{"formula": "methylated amorphous SiO2 with 2.8 Si-CH3/nm² and 1.4 OH/nm² (model of SiOCH)", "case": "reaction O-H* + Ir(MeCp)(chd) → O-Ir(chd)* + MeCpH (Ir(MeCp)(chd) = (1,3-cyclohexadiene)(methylcyclopentadienyl)iridium), slab cell with a surface area of 1.45 nm²", "xc": "HSE06-D3(BJ)//r2SCAN+rVV10", "remark": "r2SCAN+rVV10 missed its lab check on barriers; one patch of a glass that a learned potential made; the slab may have a lower form", "activation barrier (from the adsorbed state) [eV]": 1.73, "transition-state energy (relative to the separated reactants) [eV]": 0.82}
{"formula": "clean W(110) surface", "case": "reaction Mo(C6H6)2 → Mo(C6H6)* + C6H6* at a full inhibitor layer of butanethiol (bound by BuSH → C4H9S* + ½ H2; 6.1 per nm²), slab cell with a surface area of 1.48 nm²", "xc": "rev-vdW-DF2//r2SCAN+rVV10", "remark": "not checked against measurements; from a constrained structure, not a true saddle; the inhibitors move aside, over an unknown barrier", "activation barrier (from the adsorbed state) [eV]": 9.07}
{"formula": "bare TiN(100)", "case": "reaction C2H6ClSi* → CH3* + CH3ClSi* at a full inhibitor layer of dichlorodimethylsilane (bound by SiMe2Cl2 → SiC2H6Cl* + Cl*; 1.7 per nm²), 1.78 nm² cell", "xc": "r2SCAN+rVV10", "remark": "this method missed its lab check on layers' densities and losses", "activation barrier [eV]": 1.72}
{"formula": "amorphous HfO2 with 6.7 OH per nm²", "case": "reaction O-H* + GaCl3 → O-GaCl2* + HCl, 1.19 nm² cell", "xc": "HSE06-D3(BJ)//r2SCAN+rVV10", "remark": "r2SCAN+rVV10 missed its lab check on barriers; a lower path may exist; includes a surface proton's move; one patch of a glass that a learned potential made; the products lie above the transition state; the saddle covers only an earlier part of the step", "activation barrier (from the adsorbed state) [eV]": 1.18}